First-principles data

Crystal; Space group; Case; Theory; Remark; Result
Mg2CdZnTe4; P-42m; -; SevenNet-0 (machine-learned potential); -; "G_VRH 11.08 GPa; VRH-averaged elastic modulus E 30.14 GPa; C11 45.96 GPa; C12 32.13 GPa; C13 30.85 GPa; C33 45.00 GPa"
MgGeBi2; I-42d, No. 122; -; r²SCAN+D3(BJ)-ATM; -; mean atomic volume 33.9 A^3/atom
Nb2Ru; P-3m1, No. 164; -; DFT (PBEsol); without LO-TO splitting; highest-frequency Γ mode without LO–TO splitting 249 1/cm
Hf2Mo3Pt; R-3m, No. 166; using the Hf2Ta3Pt cell parameters; DFT (r2SCAN); -; calculated band gap 0.00 eV